Crystal & Space group & System & Functional & Result \\
\hline
Na2BeGeAs2 & P3m1, #156 & - & PET-OMAD-S (machine-learned potential) & lowest optical phonon at the zone centre (negative if imaginary) 37.13 cm⁻¹ \\
Ru4IrCo & P3m1 & - & vdW-DF2 & net moment 0.21 μB/atom \\
spinel nickel orthogermanate & - & at 7.5 gigapascals & WC & volume 9.6 Å³/atom \\
PdZrF6 & R-3, #148 & at 1.5 gigapascals & PBEsol & volume 14.2 Å³/atom \\